We ran r²SCAN+U on RbCrF6 [R-3] and found that its average spin moment per Cr atom including induced moments is 1 μB.
When BaAg2Te2Se6 [P-1] is calculated with r²SCAN+rVV10 shifted to the HSE06 gap, the refractive index at 589 nm in a direction 16° from the b axis is 4.57, the refractive index at 589 nm nearly parallel to a* is 4.79 and the refractive index at 41° from [001] at a wavelength of 589 nm is 5.10.
We ran r²SCAN on MgInGa [Amm2] and found that its E_f is -0.1 eV/atom.
When Al3PtZr3Si2 [P-62m] is calculated with r²SCAN, the shortest Pt–Al distance is 2.56 angstrom, the shortest Al–Si distance is 2.59 angstrom and the shortest Zr–Pt distance is 2.80 angstrom.